Computed values

Within PBE+U, CdMnSeTe (R3m) (-1% uniaxial deformation along [0001]) (remark: not the ground state) is found to have an electron effective mass of 0.09 m_e.